Calculated properties

WMoS2Te2 in P3m1, Bi_Te (next to 3 Mo), 1-in-8 replacement by r²SCAN+rVV10 (remark: doubtful: it includes the strain energy of another functional's geometry) → ΔE_sub 1.28 eV
CoNiSi4 in R-3m, Ge substituting for Si (10-fold site), 1 in 16 by LDA (remark: doubtful: it includes the strain energy of another functional's geometry) → ΔE_sub 0.82 eV
Ge5Si in P3m1 by PBE0 → calculated max. energy gap near EF 1.771 eV, calculated energy separation between the highest filled and lowest empty states 1.771 eV
WSTe in P-3m1, 2D form, 3-layer by PBE+D3(BJ) → calculated Eg 0.33 eV
InAl3As4 in Cm, (010) surface, 10.2 Å film by PBE → calculated direct band gap 1.181 eV
CuInTe2 in I-42d, (110) surface, 4.4 Å film by LDA (remark: doubtful: it includes the strain energy of another functional's geometry) → specific surface energy 0.41 J/m²
double perovskite Ba2NaOsO6, Cs_Ba, 1-in-8 replacement by PBE (remark: doubtful) → average DOS within approximately ±0.4 eV of the Fermi level 0.343 states/eV per atom, total magnetic moment per cell 0.000 μB
Cd3HgTe2S2 in Cm by PBEsol → calculated Eg 0.00 eV